We ran r2SCAN+D3(BJ) on a neutral Ti monovacancy in TiNb4C4 (titanium niobium carbide) in I4/m, no. 87 (36-atom cell) and found that its density of electronic states g(E) within roughly 0.4 eV on either side of the Fermi level is 0.317 states/eV per atom.

We ran BLYP on the (100) surface plane of ZrWCoSi2 (zirconium tungsten cobalt silicide) in I-4m2, no. 119 (3.7 Å film) and found that its electron work function is 3.59 eV.